Simulation summary

* rhombohedral YOF, N incorporated on the O sublattice: hybrid DFT (HSE06) (remark: this charge state isn't settled) distance from the N atom to its nearest neighbour, Y (charge 0) 2.30 Å, displacement of the N atom from the lattice site (charge 0) 0.04 Å